Calculated properties

Q: What does DFT (r2SCAN) give for Ti$_2$Ge$_2$Nb$_2$N$_3$ (P$\bar{3}$m1, #164)?
A: The magnetic moment per atom is 0.0 μB/atom.

Task: estimate the DFT (r2SCAN) result for Sn$_3$Ge$_5$S$_{12}$ (P2$_1$, #4).
Answer: magnetic moment per atom 0.0 μB/atom

Q: What does DFT (LDA) give for pyrite-type NiAs$_2$?
A: The magnetic moment per atom is 0.0 μB/atom.

Task: estimate the r²SCAN+rVV10 result for Mg$_8$MoSn$_7$Sb$_{15}$Te (P1, #1).
Answer: magnetic moment per atom 0.0 μB/atom